clean aluminum (111) surface, ordered monolayer of the thiol C12H10S (R-SH → RS* + ½ H2, R = biphenyl-4-yl), 4.84 molecules per nm², 2 per cell by BEEF-vdW on rev-vdW-DF2 geometries (remark: not checked against measurements) -> φ (uncoated substrate) 4.27 eV
bare RuO2(110) surface, ordered monolayer of the alcohol C12H26O (R-OH → RO* + H*, R = dodecyl, H* on a surface anion), 2.55 molecules per nm², 1 per cell by r²SCAN+rVV10 on rev-vdW-DF2 geometries (remark: not checked against measurements; r2SCAN+rVV10's magnetism here may be an artefact) -> φ (uncoated substrate) 5.61 eV
clean platinum (111) surface, ordered monolayer of the sulfonic acid C12H26O3S (R-SO3H → RSO3* + ½ H2, R = dodecyl), 4.28 molecules per nm², 2 per cell by optB88-vdW on rev-vdW-DF2 geometries (remark: not checked against measurements; noisy by about 0.05 eV) -> φ (uncoated substrate) 6.00 eV
bare Ag(111), ordered monolayer of the carboxylic acid C12H22O2 (R-COOH → RCOO* + ½ H2, R = undec-10-enyl), 4.63 molecules per nm², 1 per cell by optB88-vdW on rev-vdW-DF2 geometries (remark: not checked against measurements; noisy by about 0.05 eV) -> φ (uncoated substrate) 4.80 eV
bare RuAl(110), ordered monolayer of the carboxylic acid C7H6O2 (R-COOH → RCOO* + ½ H2, R = phenyl), 3.19 molecules per nm², 2 per cell by optB88-vdW on rev-vdW-DF2 geometries (remark: not checked against measurements; r2SCAN+rVV10's magnetism here may be an artefact; noisy by about 0.05 eV) -> φ (uncoated substrate) 4.92 eV